DFT results

[PBEsol] Ru₂Co₅, (0001)-oriented film, film thickness ~14 Å, {111}-oriented with respect to the parent cubic axes: E_vac − E_F = 5.33 eV
[PBEsol+SOC] TiNbMnRu(110) surface [F-43m], 4.3 Å slab: E_vac − E_F = 4.36 eV
[LDA] RuI3 [R-3], sheet, 5 layers: E_vac − E_F = 5.45 eV
[HSE06] V₇Si(100) surface [I4/mmm], 10.5 Å slab: E_vac − E_F = 4.63 eV
[r2SCAN+rVV10] Ni₃AgAl₄(110) surface [P4/mmm], 6.1 Å slab: E_vac − E_F = 4.84 eV
[BLYP] Ti₃V₂C₅, (010)-oriented film, around 8 Å in thickness: E_vac − E_F = 3.69 eV
[LDA+SOC] NbW(010) surface [Cmmm], 11.3 Å slab: E_vac − E_F = 4.84 eV
[LDA] Pt₂NiIn₄(10-11) surface [R-3m], 10.9 Å slab: E_vac − E_F = 4.22 eV
[SOGGA] LaCo₂P₂(100) surface [P4/nmm], 4.0 Å slab: E_vac − E_F = 3.38 eV
[HISS] Co₂PtNiCu₄(11-20) surface [P3m1], 6.4 Å slab: E_vac − E_F = 4.39 eV
[PBEsol] Sr₂Rh, (111)-oriented film, around 8 angstroms thick, outermost strontium swapped out for lanthanum: E_vac − E_F = 2.69 eV
[HSE06] Pd2Cu7 [P-31m], (11-20) surface, 9.0 Å film: E_vac − E_F = 4.52 eV
[HSE12s] Mg2Pd4Sn3, (001) film, about 9 Å thick ({0001} on the underlying hexagonal axes), with Pb for the outermost Sn: E_vac − E_F = 4.42 eV
[PBEsol] Ba₂SrPd(010) surface [Immm], 6.1 Å slab: E_vac − E_F = 2.33 eV
[r²SCAN] Ru₅Rh(100) surface [C2/m], 12.3 Å slab: E_vac − E_F = 5.09 eV
[r2SCAN+rVV10] Zr2O [P-3m1], (11-20) surface, 8.2 Å film: E_vac − E_F = 3.07 eV
[optPBE-vdW] TaNb₂W₂Mo(100) surface [Cmmm], 9.6 Å slab: E_vac − E_F = 4.12 eV
[PBEsol] nickel disilicide, (311)-oriented film, around 15 angstroms thick, outermost silicon swapped out for germanium: E_vac − E_F = 4.72 eV
[r²SCAN] Mg₅Bi(10-10) surface [P-62m], 4.8 Å slab: E_vac − E_F = 3.63 eV
[HSE06] YIrBi [P-62m], (10-10) surface, 6.6 Å film: E_vac − E_F = 3.14 eV
[optB86b-vdW] nickel selenide [R-3m], free-standing 2D crystal, number of layers: 3: E_vac − E_F = 4.84 eV
[TASK] WRu3Al2 [P4/mmm], (101) surface, 11.4 Å film: E_vac − E_F = 3.81 eV
[HSE06] La₂AgCu(110) surface [Pmc2₁], 11.0 Å slab: E_vac − E_F = 3.66 eV
[HSE06] Sc₅Ru₄Pt(101) surface [P4/mmm], 12.5 Å slab: E_vac − E_F = 3.40 eV